Calculated properties

surface reaction Me-amd(ads) + N$_2$H$_4$(ads) → HMe-amd(ads) + NH$_2$NH(ads) on Ru(10-15), HMe-amd: N,N'-dimethylacetamidine, Me-amd: N,N'-dimethylacetamidinate by rev-vdW-DF2 (remark: this method missed its lab check) -> E$_a$ relative to separately adsorbed reactants 0.89 eV
surface reaction MoBr$_2$(ads) + H(ads) → MoBr(ads) + HBr(ads) on Mo(110) by rev-vdW-DF2 (remark: this method missed its lab check; probably too high; only an estimate, as no saddle converged; the top lies below the separated reactants or products) -> E$_a$ relative to separately adsorbed reactants 2.23 eV
reaction Ti(NH$_2$)Br* + H* → Ti(NH$_2$)* + HBr* on the N/Ti-terminated TiN(100) surface by r²SCAN+rVV10//rev-vdW-DF2 (remark: the same calculation in rev-vdW-DF2 missed its lab check; freeing the products takes more than this barrier; a lower minimum lies just before the saddle; a reactant or product has no intact minimum) -> E$_a$ relative to separately adsorbed reactants 3.08 eV
H$_2$* + Cl* → HCl* + H* on NiSi (111), mixed Ni–Si terminated surface by rev-vdW-DF2 (remark: this method missed its lab check) -> E$_a$ relative to separately adsorbed reactants 1.21 eV